{"compound": "C12H14N2O3S3", "space_group": "P-1", "method": "r2SCAN+rVV10", "energy separation ΔE to the next valence band [eV]": 0.46}
{"compound": "C7H8N2O", "space_group": "P2_1", "method": "r2SCAN+rVV10", "energy separation ΔE to the next valence band [eV]": 0.00}
{"compound": "BaSrAuP", "space_group": "F-43m", "method": "r2SCAN+rVV10", "energy separation ΔE to the next valence band [eV]": 0.78}
{"compound": "Pr2O3", "space_group": "Ia-3", "method": "DFT-r2SCAN", "energy separation ΔE to the next valence band [eV]": 0.00}
{"compound": "wurtz-stannite Cu2CdSiSe4", "method": "DFT-r2SCAN", "energy separation ΔE to the next valence band [eV]": 0.04}
{"compound": "C2H6N6O2", "space_group": "Cc", "method": "r2SCAN+rVV10", "energy separation ΔE to the next valence band [eV]": 0.00}
{"compound": "LaBr2Cl", "space_group": "P2_1/m", "method": "r2SCAN+rVV10", "energy separation ΔE to the next valence band [eV]": 0.06}
{"compound": "CsAgTiCl6", "space_group": "P312", "method": "r2SCAN+rVV10", "energy separation ΔE to the next valence band [eV]": 0.00}
{"compound": "sodium silver protactinium sulfide (Na2AgPaS4)", "space_group": "P2/m", "method": "DFT-r2SCAN", "energy separation ΔE to the next valence band [eV]": 0.43}
{"compound": "BiCd(BF4)F6", "space_group": "P2_1/c", "method": "DFT-r2SCAN", "energy separation ΔE to the next valence band [eV]": 0.00}
{"compound": "Ca3NF3", "space_group": "Pm-3m", "method": "DFT-r2SCAN", "energy separation ΔE to the next valence band [eV]": 0.00}
{"compound": "scheelite-type YVO4", "space_group": "I41/a", "method": "DFT-r2SCAN", "energy separation ΔE to the next valence band [eV]": 0.00}
{"compound": "Cu6Hg3Sb4S12", "space_group": "R3", "method": "DFT-r2SCAN", "energy separation ΔE to the next valence band [eV]": 0.00}
{"compound": "C2H10Cl2N2Pt", "space_group": "P4/mnc", "method": "r2SCAN+rVV10", "energy separation ΔE to the next valence band [eV]": 0.00}
{"compound": "strontium cadmium palladium oxide (Sr3CdPdO6)", "space_group": "R-3c", "method": "DFT-r2SCAN", "energy separation ΔE to the next valence band [eV]": 0.13}
{"compound": "K2LiVO4", "space_group": "Cmc21", "method": "DFT-r2SCAN", "energy separation ΔE to the next valence band [eV]": 0.00}